DFT results

We ran HSE06 on r2SCAN geometries on a Zn atom (neighbours O at 1.91, 1.96, 1.98 and 1.99 Å; nearest metal Zn at 2.71 Å; 2.54 Å from the defect) at interstitial H (charge +1; as a hydroxyl; nearest metals Zn at 2.5 Å, Zn at 2.5 Å, Zn at 2.6 Å, Ga at 3.1 Å and In at 3.6 Å) in amorphous 1:3:6 indium-gallium-zinc oxide (remark: such values missed their lab check; a learned potential made the glass; includes a lasting rearrangement of the glass) and found that its electric quadrupole interaction constant C_Q(⁶⁷Zn) is 32.3 MHz and its EFG asymmetry parameter η is 0.29.
We ran HSE06 on r2SCAN geometries on a Zn atom (bonded to 4 O; 2.65 Å from the defect) at interstitial H (charge -1; as a hydroxyl; nearest metals Zn at 2.2 Å, Zn at 2.4 Å, Zn at 2.5 Å, Zn at 2.5 Å and Zn at 2.6 Å) in amorphous In-Zn oxide (In:Zn = 1:2) (remark: such values missed their lab check; a learned potential made the glass; it may ionize in a larger cell; metals trap two of the electrons, and in HSE06 such forms are almost never as stable as charge +1; includes a lasting rearrangement of the glass) and found that its electric quadrupole interaction constant C_Q(⁶⁷Zn) is -15.1 MHz.
We ran LAK on r2SCAN geometries on a Zn atom (bonded to 5 O; to 4 O without the defect; 2.55 Å from the defect) at interstitial H (charge +1; as a hydroxyl; nearest metals Ga at 2.4 Å, Zn at 2.5 Å, Zn at 2.5 Å, Ga at 2.6 Å and Ga at 2.8 Å) in amorphous Ga-Zn-O with Ga:Zn = 5:1 (remark: such values missed their lab check; a learned potential made the glass) and found that its electric quadrupole interaction constant C_Q(⁶⁷Zn) is -25.8 MHz.
When a Zn atom (bonded to 4 O; 2.83 Å from the defect) at an O vacancy with one H 2.1 Å away (charge -1; as H on metal; the missing O was bonded to 1 Ga and 3 Zn; the metals nearest to the vacant site are Ga at 1.5 Å, Zn at 1.7 Å, Zn at 1.8 Å, Zn at 2.0 Å and Zn at 3.3 Å) in amorphous 1:1:2 indium-gallium-zinc oxide is calculated with LAK on r2SCAN geometries (remark: such values missed their lab check; a learned potential made the glass; it may ionize in a larger cell; metals trap two of the electrons, and in HSE06 such forms are almost never as stable as charge +1), the electric quadrupole interaction constant C_Q(⁶⁷Zn) is 21.8 MHz.
When a Zn atom (bonded to 4 O; 2.89 Å from the defect) at an O vacancy with one H 2.5 Å away (charge -1; as H on metal; the missing O was bonded to 3 In; the metals nearest to the vacant site are In at 1.9 Å, In at 2.2 Å, In at 2.4 Å, In at 2.5 Å and Ga at 3.6 Å) in amorphous 5:1:6 indium-gallium-zinc oxide is calculated with LAK on r2SCAN geometries (remark: such values missed their lab check; a learned potential made the glass; it may ionize in a larger cell; metals trap two of the electrons, and in HSE06 such forms are almost never as stable as charge +1; includes a lasting rearrangement of the glass), the electric quadrupole interaction constant C_Q(⁶⁷Zn) is -10.4 MHz.
We ran HSE06 on r2SCAN geometries on a Zn atom (bonded to 4 O; 3.16 Å from the defect) at an O vacancy holding two H (charge 0; as two H on metals; the missing O was bonded to 2 In and 1 Ga; nearest metals Ga at 2.0 Å, In at 2.0 Å, In at 2.2 Å, Ga at 3.2 Å and Ga at 3.4 Å) in amorphous 3:2:1 indium-gallium-zinc oxide (remark: such values missed their lab check; a learned potential made the glass) and found that its electric quadrupole interaction constant C_Q(⁶⁷Zn) is 23.9 MHz.
When a Zn atom (bonded to 4 O; 3.78 Å from the defect) at an O vacancy holding one H (charge +1; as H on metal; the missing O was bonded to 2 Ga and 1 Zn; nearest metals Ga at 1.8 Å, Zn at 2.0 Å, Ga at 3.1 Å, Ga at 3.5 Å and Zn at 3.6 Å) in amorphous Ga-Zn-O with Ga:Zn = 1:1 is calculated with LAK on r2SCAN geometries (remark: such values missed their lab check; a learned potential made the glass), the electric quadrupole interaction constant C_Q(⁶⁷Zn) is 17.8 MHz.
When a Zn atom (bonded to 4 O; 2.55 Å from the defect) at interstitial H (charge +1; as a hydroxyl; nearest metals Zn at 2.4 Å, Zn at 2.5 Å, Zn at 2.5 Å, Zn at 2.6 Å and Zn at 2.6 Å) in amorphous In-Zn-O with In:Zn = 1:5 is calculated with LAK on r2SCAN geometries (remark: such values missed their lab check; a learned potential made the glass; includes a lasting rearrangement of the glass), the electric quadrupole interaction constant C_Q(⁶⁷Zn) is 27.3 MHz.
When a Zn atom (bonded to 4 O; 3.91 Å from the defect) at an O vacancy holding one H (charge -1; as H on metal; the missing O was bonded to 1 In and 3 Zn; nearest metals In at 1.7 Å, Zn at 1.9 Å, Zn at 2.0 Å, Zn at 2.2 Å and Zn at 3.1 Å) in amorphous In-Zn-O with In:Zn = 1:3 is calculated with r2SCAN meta-GGA (remark: such values missed their lab check; a learned potential made the glass; it may ionize in a larger cell; metals trap two of the electrons, and in HSE06 such forms are almost never as stable as charge +1), the electric quadrupole interaction constant C_Q(⁶⁷Zn) is 12.9 MHz and the EFG asymmetry parameter η is 0.47.
We ran LAK on r2SCAN geometries on a Zn atom (bonded to 5 O; to 4 O without the defect; 2.74 Å from the defect) at interstitial H (charge -1; as a hydroxyl; nearest metals Zn at 2.5 Å, Zn at 2.6 Å, Zn at 2.7 Å, Zn at 2.8 Å and Zn at 2.9 Å) in amorphous Ga-Zn-O with Ga:Zn = 1:5 (remark: such values missed their lab check; a learned potential made the glass; metals trap two of the electrons, and in HSE06 such forms are almost never as stable as charge +1; includes a lasting rearrangement of the glass) and found that its electric quadrupole interaction constant C_Q(⁶⁷Zn) is 22.2 MHz.
We ran HSE06 on r2SCAN geometries on a Zn atom (bonded to 4 O; 3.45 Å from the defect) at an O vacancy with one H 2.1 Å away (charge -1; as H on metal; the missing O was bonded to 2 In, 1 Ga and 1 Zn; the metals nearest to the vacant site are In at 1.3 Å, In at 2.1 Å, Ga at 2.3 Å, Zn at 2.7 Å and Ga at 3.4 Å) in InGaZnO4 quenched into the amorphous state at 3 K ps⁻¹ (remark: such values missed their lab check; a learned potential made the glass; metals trap two of the electrons, and in HSE06 such forms are almost never as stable as charge +1) and found that its electric quadrupole interaction constant C_Q(⁶⁷Zn) is 26.3 MHz.
We ran HSE06 on r2SCAN geometries on a Zn atom (bonded to 4 O; 2.55 Å from the defect) (the lower in coupling of 2 such) at interstitial H (charge -1; as a hydroxyl; nearest metals Zn at 2.6 Å, Zn at 2.6 Å, In at 2.6 Å, In at 2.8 Å and In at 2.8 Å) in amorphous 2:1:3 indium-gallium-zinc oxide (remark: such values missed their lab check; a learned potential made the glass; it may ionize in a larger cell; metals trap two of the electrons, and in HSE06 such forms are almost never as stable as charge +1; includes a lasting rearrangement of the glass; the sign means little, as η is near 1) and found that its electric quadrupole interaction constant C_Q(⁶⁷Zn) is -13.9 MHz.
We ran HSE06 on r2SCAN geometries on a Zn atom (bonded to 4 O; 3.00 Å from the defect) at interstitial H (charge -1; as H on metal; nearest metals Ga at 1.6 Å, Ga at 2.7 Å, Zn at 3.0 Å, Zn at 3.0 Å and Ga at 3.1 Å) in amorphous Ga-Zn-O with Ga:Zn = 2:1 (remark: such values missed their lab check; a learned potential made the glass; usually not the lowest form at this charge) and found that its electric quadrupole interaction constant C_Q(⁶⁷Zn) is 13.5 MHz.
When a Zn atom (with a share of the trapped electrons; neighbours O at 1.93, 1.98 and 2.05 Å; nearest metal In at 2.63 Å; 2.48 Å from the defect) at interstitial H (charge -1; as a hydroxyl; nearest metals Zn at 2.5 Å, Zn at 2.5 Å, In at 2.6 Å, In at 2.9 Å and In at 3.1 Å) in amorphous In-Zn-O with In:Zn = 1:1 is calculated with HSE06 on r2SCAN geometries (remark: such values missed their lab check; a learned potential made the glass; it may ionize in a larger cell; metals trap two of the electrons, and in HSE06 such forms are almost never as stable as charge +1; includes a lasting rearrangement of the glass), the electric quadrupole interaction constant C_Q(⁶⁷Zn) is -12.0 MHz and the EFG asymmetry parameter η is 0.87.
We ran LAK on r2SCAN geometries on a Zn atom (bonded to 4 O at 1.92 to 2.06 Å) in amorphous In-Zn-O with In:Zn = 5:1 (defect-free, quenched sample 6) (remark: such values missed their lab check; a learned potential made the glass) and found that its electric quadrupole interaction constant C_Q(⁶⁷Zn) is -22.5 MHz.
We ran r2SCAN with semicore states on a Zn atom (bonded to 5 O at 2.00 to 2.10 Å) in amorphous Ga-Zn-O with Ga:Zn = 1:2 (defect-free, quenched sample 3) (remark: such values missed their lab check; a learned potential made the glass) and found that its electric quadrupole interaction constant C_Q(⁶⁷Zn) is 20.0 MHz.